When an O atom (bonded to 3 In and 1 Ga; 3.55 Å from the defect) at an O vacancy holding one H (charge +1; as H on metal; the missing O was bonded to 3 In and 1 Ga; nearest metals Ga at 1.9 Å, In at 2.2 Å, In at 2.4 Å, In at 2.6 Å and Ga at 3.6 Å) in amorphous InGaZnO4 is calculated with DFT (r2SCAN) (remark: not checked against measurements; a learned potential made the glass; without the cell's charged background, about 0.2 eV higher per unit of positive charge; with the core hole its sign may differ), the initial-state O 1s binding-energy shift (relative to its element's mean in the defect-free film) is 0.49 eV and the initial-state O 1s binding-energy shift (relative to the same atom without the defect) is 0.12 eV.

When an O atom (bonded to C; one of 2 alike) of intact adsorbed CoCp(CO)2 on bare (111)-oriented copper surface (coverage 1.14 per nm²) is calculated with RPBE ΔSCF on r2SCAN+rVV10 geometries (remark: its lab check passed, but had no case like this), the core-level O 1s binding energy (from the Fermi level, calibrated to one measured line) is 531.66 eV.

When a twin boundary on the (021) plane of MnP-type NiSi is calculated with PBEsol + Landauer transport (remark: the same calculation in r2SCAN missed its lab check on pure metals' clean boundaries), the specific resistance is 2.35 fΩ m², the mean electron reflection probability is 57.6 % and the Landauer conductance per area is 0.2449 ×10¹⁵ S/m².

We ran PBE0-D3(BJ)//ωB97X-D3(BJ) on the gas-phase dissociative electron attachment e⁻ + PMe2 → PMe⁻ + CH3 (remark: not checked against measurements) and found that its thermochemical threshold energy at 0 K is 2.34 eV.

When gaseous Hdmap (10 Pa in 100 Pa of N2, Hdmap: 1-dimethylamino-2-propanol) is calculated with unimolecular rate theory on r2SCAN-D4//PBE0-D3(BJ) (remark: the same calculation in ωB97M-V missed its lab check on main-group rates; faster routes may be missing), the log10 of an upper bound on the total one-step unimolecular decomposition rate in s⁻¹ (100 °C) is -20.1, the log10 of an upper bound on the total one-step unimolecular decomposition rate in s⁻¹ (200 °C) is -11.5, the log10 of an upper bound on the total one-step unimolecular decomposition rate in s⁻¹ (300 °C) is -5.8, the log10 of an upper bound on the total one-step unimolecular decomposition rate in s⁻¹ (400 °C) is -1.8 and the temperature at which an upper bound on the total one-step unimolecular decomposition rate reaches 0.01 s⁻¹ is 395 °C.

When polar orthorhombic (Pca21) HfO2 with Ce on 18.8% of the cation sites (stress-free, one quasi-random Hf26Ce6O64 cell) is calculated with DFT (LDA) (remark: not checked against measurements), the Hill bulk modulus is 233 GPa and the Hill shear modulus is 102 GPa.

We ran optB88-vdW//r2SCAN+rVV10 on the reaction MoCl5 → MoCl5* (between the inhibitors) at a full inhibitor layer of methanethiol (bound by MeSH → CH3S* + ½ H2; 6.2 per nm²), less one molecule per cell, on clean TiN(100) surface (1.78 nm² cell) (remark: not checked against measurements) and found that its reaction energy (from the separated reactants to the adsorbed products) is -2.07 eV.

When the Mo(CH3) adsorbate on Mo(321) is calculated with optB88-vdW//rev-vdW-DF2 (remark: the same calculation in rev-vdW-DF2 missed its lab check; some starts fell apart, so it may be short-lived), the formation energy (against Mo(s), CH4(g) and H2(g)) is 0.34 eV.

We ran HISS on O interstitial in amorphous In-Ga-Zn-O (In:Ga:Zn = 1:2:1) (at a site where it rests at charge 0 as a peroxide ion, with O bonded to Zn at 2.08 Å, Ga at 2.17 Å, In at 2.22 Å, and O bonded to Ga at 2.12 Å, In at 2.18 Å) (remark: a learned potential made the glass; not checked against measurements, and a related check on crystals missed; a single hole may be bound too weakly; one site in one model; a lower form of another sort isn't counted) and found that its transition level below conduction band (0/-1) is 0.93 eV, its transition level below conduction band (-1/-2) is 2.39 eV, its transition level above valence band (0/-1) is 2.57 eV and its transition level above valence band (-1/-2) is 1.11 eV.

We ran r2SCAN+rVV10 on the reaction Ge2H6(g) → GeH3* + GeH3* (dissociative adsorption; GeH3 goes to the Ge adatom and GeH3 to the Ge rest atom) at an adatom and the nearest rest atom (bare Ge and bare Ge) on unpassivated Ge(111)-2×2 surface with germanium adatoms (1.66 nm² cell) and found that its zero-point correction to the activation barrier (from the adsorbed state) is -0.03 eV, its zero-point correction to the transition-state energy (relative to the separated reactants) is -0.03 eV, its zero-point correction to the adsorption energy before reaction is 0.01 eV and its zero-point correction to the reaction energy (from the separated reactants to the product) is 0.02 eV.

When a bilayer of WSSe (Se-W-S from the bottom) on MoSe2 in AbA AcA stacking (sites lettered from the bottom, anions in capitals, strained to a common lattice) is calculated with rev-vdW-DF2 (remark: not checked against measurements), the electrostatic potential step (vacuum above minus below) is -691.9 mV.

We ran scalar-relativistic ωB97M-V on a pair of neutral Ti and Mn atoms in vacuum (lowest electronic state found, relative to the separate atoms) (remark: not checked against measurements) and found that its interaction energy (0.5 Å apart) is 1028.6 eV, its interaction energy (0.6 Å apart) is 528.9 eV, its interaction energy (0.7 Å apart) is 280.1 eV, its interaction energy (0.8 Å apart) is 154.5 eV, its interaction energy (0.9 Å apart) is 88.23 eV and its interaction energy (1 Å apart) is 50.92 eV.

We ran DFT (r2SCAN) on Pd substituting for W in amorphous WN (mean over sites) (remark: not checked against measurements; a learned potential made the glass; some hops don't start from their lowest state; sites were chosen for an easy hop of the host's atom) and found that its barrier to hop into a neighbouring W vacancy is 0.11 eV.

We ran PBEsol ΔSCF on HSE06 geometries on a Si atom (bonded to 4 C at 1.83 to 1.88 Å; 2.6 Å from the defect's centre; 5.1 Å into the 4H-SiC from the interface) at interstitial C (charge +1; spin moment 1 μB; 7.3 Å into the 4H-SiC from the interface) in a stack of SiO2 layer on the 4H-SiC(11-20) surface (remark: atoms' shifts narrowly missed their lab check; one small model of the interface; the frozen core made Si's shifts 12% too large in test molecules) and found that its initial-state part of the Si 2p shift (relative to the same atom without the defect) is 0.43 eV and its final-state (screening) part of the Si 2p shift (relative to the same atom without the defect) is -0.08 eV.

We ran transition-state theory on rev-vdW-DF2//r2SCAN+rVV10 on the reaction H2(g) + Cl* → H* + HCl(g) (exchange with a surface group; the two bonds swap partners) at a surface Si atom on Cl-terminated Si(001)-(2×1) under −1.5% biaxial strain (2.29 nm² cell) (remark: not checked against measurements) and found that its log10 of the rate of crossing the barrier in s⁻¹ (from the gas at 1 Torr, per free site, 400 °C) is -10.7, its log10 of the rate of crossing the barrier in s⁻¹ (from the gas at 1 Torr, per free site, 600 °C) is -7.3, its log10 of the rate of crossing the barrier in s⁻¹ (from the gas at 1 Torr, per free site, 800 °C) is -5.1 and its log10 of the rate of crossing the barrier in s⁻¹ (from the gas at 1 Torr, per free site, 1000 °C) is -3.6.

When a Ga atom (bonded to 4 O; 3.76 Å from the defect) at interstitial H (charge -1; as H on metal; nearest metals Ga at 1.8 Å, In at 1.8 Å, In at 2.9 Å, Ga at 3.0 Å and Ga at 3.3 Å) in amorphous In-Ga oxide (In:Ga = 2:1) is calculated with DFT (r2SCAN) (remark: not checked against measurements; a learned potential made the glass; usually not the lowest form at this charge; without the cell's charged background, about 0.2 eV higher per unit of positive charge; with the core hole its sign may differ), the initial-state Ga 1s binding-energy shift (relative to its element's mean in the defect-free film) is -0.05 eV and the initial-state Ga 1s binding-energy shift (relative to the same atom without the defect) is -0.01 eV.

When a nitrogen dopant on an oxygen site (NO) in cuprite (Cu2O) (in its lowest form at each charge) is calculated with DFT (r2SCAN) (remark: not checked against measurements), the relaxation volume (charge +1, Fermi level at the valence band top) is -1.4 Å³ and the relaxation volume (charge +1, Fermi level at the conduction band bottom) is 1.6 Å³.

When a Ga dangling bond (backed by three N) near the interface of SiO2 on the polar faces of GaN (0.7 Å into the GaN from interface 1, the Ga face, (0001), of GaN against SiO2, total charge 0, reaction: Ga• + H2O → Ga-OH + H) is calculated with r2SCAN+rVV10 (remark: one path at one site in one model; the released atom ends up bonded, not free; the end is hardly a minimum; the end differs between HSE06 and r2SCAN; not checked against measurements), the energy of the final state relative to the neutral dangling bond alone and H2O in the gas is -0.05 eV.

When an In atom (neighbours O at 2.03, 2.07 and 2.08 Å; nearest metal Ga at 2.93 Å; 1.49 Å from the defect) with the most spin in its sphere at an O vacancy (charge +1; the missing O was bonded to 1 In and 2 Ga; nearest metals In at 1.5 Å, Ga at 1.8 Å, Ga at 3.5 Å, Ga at 3.5 Å and In at 3.5 Å) in In-Ga-O in the amorphous phase (In:Ga at. ratio 1:1) is calculated with HSE06 on r2SCAN geometries (remark: a learned potential made the glass; this form is never the stable one in HSE06), the net s spin on the atom (in its PAW sphere) is 0.089 electrons, the net p spin on the atom (in its PAW sphere) is 0.091 electrons and the net d spin on the atom (in its PAW sphere) is 0.013 electrons.

We ran detailed balance with unit sticking on optB88-vdW//rev-vdW-DF2 on SiCl3N(CH3)2 adsorbed on Si-terminated tetragonal WSi2(112) (remark: the same calculation in rev-vdW-DF2 missed its lab check on binding energies) and found that its log10 of the desorption rate constant in s⁻¹ (200 °C) is 8.1, its log10 of the desorption rate constant in s⁻¹ (300 °C) is 9.9 and its log10 of the desorption rate constant in s⁻¹ (400 °C) is 11.1.

When F on O's site in amorphous In-Ga-Zn oxide (In:Ga:Zn = 2:1:1) (at an O site originally bonded to Zn at 1.97 Å, In at 2.16 Å, In at 2.18 Å, In at 2.26 Å, Fermi level at the conduction band minimum, against ½F2 and ½O2) is calculated with HISS (remark: a learned potential made the glass; not checked against measurements; one site in one model), the formation energy (charge +1) is -0.93 eV and the formation energy (charge -1) is 0.02 eV.

We ran r2SCAN+rVV10 on polar orthorhombic (Pca21) ZrO2 with Sr on 3.12% of the cation sites and compensating vacancies on 1.56% of the O sites ((111) film at 0% biaxial strain, one quasi-random Zr31SrO63 cell, uniform polarization reversal with oxygen crossing the cation planes, through Pbcm) and found that its volume per cation site (at the transition state) is 33.57 Å³ and its calculated band gap (at the transition state) is 3.81 eV.

When an O atom (of a hydroxyl; neighbours Zn at 1.92 Å (which has 5 O), In at 2.26 Å (5 O); H at 0.974 Å; 0.97 Å from the defect) at interstitial H (charge -1; as a hydroxyl; nearest metals Zn at 2.5 Å, In at 2.8 Å, In at 2.8 Å, Ga at 3.0 Å and Ga at 3.1 Å) in amorphous In-Ga-Zn oxide (In:Ga:Zn = 4:1:1) is calculated with LAK on r2SCAN geometries (remark: such values missed their lab check; a learned potential made the glass; it may ionize in a larger cell; metals trap two of the electrons, and in HSE06 such forms are almost never as stable as charge +1), the quadrupole coupling C_Q of ¹⁷O is -6.15 MHz and the field-gradient asymmetry η is 0.47.

When anatase-type TiO2 doped with 1 Ti-site Ba and 2 O-site F per 16 formula units (lowest arrangement found, stress-free, space group P-4m2) is calculated with DFT (PBEsol) (remark: not checked against measurements), the lowest zone-center optical phonon (48-atom cell, no LO-TO splitting) is 44 cm-1 and the highest zone-center optical phonon (48-atom cell, no LO-TO splitting) is 827 cm-1.

We ran B2GP-PLYP-D3(BJ)//ωB97X-D3(BJ) on gaseous GeH3F (name: fluorogermane) (remark: not checked against measurements; the ion is at best metastable) and found that its adiabatic electron affinity is -0.51 eV and its anion vertical detachment energy is 1.40 eV.

When the reaction [C2H3O2]* + Hf(NEtMe)4 → NEtMe* + [C2H3O2]Hf(NEtMe)3 (Hf(NEtMe)4 = tetrakis(ethylmethylamido)hafnium) at a full inhibitor layer of acetic acid (bound by AcOH + NH2* → C2H3O2* + NH3; 4.3 per nm²), less one molecule per cell, on amorphous Si3N4 surface with 4.3 NH2 nm⁻² and 4.3 NH nm⁻² (1.16 nm² cell) is calculated with r2SCAN+rVV10 (remark: not checked against measurements; from a constrained structure, not a true saddle; its edge-sharing tetrahedra may be unusually reactive; one patch of a glass that a learned potential made; the slab has a lower form), the transition-state energy (relative to the separated reactants) is 0.94 eV.

We ran r2SCAN+rVV10 on one HF molecule in amorphous SiO2 (OH/Si = 1/6, modeled as Si36O75H6) (at one cell's bottleneck, in a ring of 9 Si and 9 O atoms, centred 2.63 Å from the nearest atom of the undisturbed glass, closest contact H to O 1.72 Å) (remark: not checked against measurements; the glass is a bond-switching model; a lower path may be missing) and found that its barrier to permeation (highest point of the easiest path through the glass, relative to the free gas) is -0.30 eV, its barrier to diffusion (highest point of the easiest path through the glass, relative to the lowest site) is 0.43 eV and its zero-point correction to the barrier to permeation is 0.07 eV.

We ran DFT (PBEsol) on the vanadium vacancy on the (11-20)-oriented surface of C40-structured VSi2 terminated by both Si and V atoms (ideal cut, lowest-energy termination) (remark: the same calculation in r2SCAN missed its lab check on pure metals' adatoms; a lower form of the defect may exist; may include the magnetism of the slab's underside; uses lower magnetic states in which it wasn't relaxed; this ideal face wouldn't be stable in equilibrium) and found that its migration barrier (across [001]) is 2.33 eV and its activation energy of diffusion, formation plus migration (across [001], stoichiometric crystal at 300 °C) is 2.54 eV.

We ran r2SCAN+rVV10 with HSE06 band edges on an aluminum dopant on a molybdenum site (AlMo) in 2H-MoSe2 (remark: the carriers may be the host's own; this method missed its lab check) and found that its transition level above valence band (0/-1) is 0.50 eV, its transition level below conduction band (0/-1) is 0.89 eV, its transition level above valence band (-1/-2) is 0.96 eV and its transition level below conduction band (-1/-2) is 0.43 eV.

We ran harmonic transition-state theory on RPBE//rev-vdW-DF2 on C–H bond cleavage in adsorbed 1,3-cyclohexadiene to give cyclo[CH2CHCHCHCHCH]* and H* on Ru(0001) (chd: 1,3-cyclohexadiene) and found that its log10 of the forward rate constant in s⁻¹ (200 °C) is 12.9, its log10 of the forward rate constant in s⁻¹ (300 °C) is 12.9, its log10 of the forward rate constant in s⁻¹ (400 °C) is 13.0, its log10 of the backward rate constant in s⁻¹ (300 °C, per site at unit coverages) is 6.3 and its log10 of the reaction probability per collision from the gas (300 °C) is 0.0.

We ran transition-state theory on rev-vdW-DF2//r2SCAN+rVV10 on the reaction [C4H4N]* + HfCp(NMe2)3 → NMe2* + [C4H4N]Hf(C5H5)(NMe2)2 (HfCp(NMe2)3 = (cyclopentadienyl)tris(dimethylamido)hafnium) at a full inhibitor layer of pyrrole (bound by pyrrole + OH* → C4H4N* + H2O; 3.3 per nm²) on OH-terminated amorphous HfO2 (6.7 OH nm⁻²) (1.19 nm² cell, gas at 10 Pa) (remark: not checked against measurements; an unconfirmed saddle; one patch of a glass that a learned potential made; with estimated vibrations) and found that its Arrhenius activation energy of the reaction from the adsorbed state (250 °C) is 1.44 eV, its log10 of the rate constant of the reaction from the adsorbed state in s⁻¹ (250 °C) is -4.4, its log10 of the reverse rate constant in s⁻¹ (250 °C) is -0.9 and its log10 of the reaction probability per collision (250 °C) is -16.2.

When gaseous SiHI (name: iodosilylene) is calculated with ωB97X-D3(BJ), the Hirshfeld charge on the Si atom is 0.19 e, the Hirshfeld charge on the H atom is -0.10 e and the Hirshfeld charge on the I atom is -0.10 e.